formula & case & method & remark & ⁷¹Ga quadrupole coupling C_Q (eQV_zz/h) [MHz] \\
\hline
a-InGaZnO₄ obtained at a quenching rate of 270 K ps⁻¹ & Ga atom (bonded to 5 O; 3.73 Å from the defect) at an O vacancy (charge 0; the missing O was bonded to 1 Ga and 2 Zn; nearest metals Ga at 1.5 Å, Zn at 1.7 Å, Zn at 1.9 Å, Ga at 2.7 Å and Ga at 2.7 Å) & HSE06 on r2SCAN geometries & such values missed their lab check; a learned potential made the glass; includes a lasting rearrangement of the glass & 20.8 \\